DFT results

[HSE] alpha-Al2O3 (R-3c), Nb on Al's site, charge -1, spin 3/2, about C3 symmetry, nucleus: Al with 6 O at 1.84 to 2.01 Å, 3.52 Å from the atom with the most spin, mean of 3 alike (remark: the isotropic part lacks core polarization): smallest-magnitude principal value of the ²⁷Al hyperfine tensor = 6.53 MHz, principal ²⁷Al hyperfine coupling of second-largest magnitude = 6.63 MHz, largest-magnitude principal value of the ²⁷Al hyperfine tensor = 8.58 MHz
[optB88-vdW//rev-vdW-DF2] reaction Sc(acac)3* → Sc(CH3C(O)CHC(CH2)O)(acac)2* + H* on Al/Sc-terminated Al3Sc(111) precovered with 4.9 CH3 per nm², 2.03 nm² cell, acac: acetylacetonate (remark: the same calculation in rev-vdW-DF2 missed its lab check on clean surfaces' barriers; any barrier to entering the layer is left out): ETS − E(gas-phase reactant) = -0.69 eV
[ωB97M-V/SMD//B3LYP-D4] first intermediate in the aqueous cleavage of the Mo-O bond of MoO2(OH)-OMoO2OH (a cluster model of MoO3) by oxalic acid, 3 further explicit waters, etchant at 1 mol/L, a path on which the metal first binds the new group; at this point: with the bond whole and a new group other than water on the metal: Mo-O WBO (bond to leaving group) = 0.74, intrinsic atomic orbital (IAO) charge on the Mo center = 1.87 e, IAO charge on the leaving O = -0.79 e
[r²SCAN+rVV10] amorphous SiO2 terminated with 2.1 OSiMe3 and 2.1 OH per nm², C atom (in C2HF3O2; bonded to 3 F and C) of reacted CF3COOH (turned into C3H4F3O2 (with CH3 from the slab, on Si)), 0.69 nm⁻² coverage (remark: one small patch, and a learned potential made the glass; the surface is metastable, as it has a lower form; other products may be lower): distance from C to its nearest bonded F neighbour = 1.34 Å, longest C–F bond = 1.35 Å, d_C-C = 1.54 Å, vertical position with respect to the top non-H surface atom prior to adsorption = 0.8 Å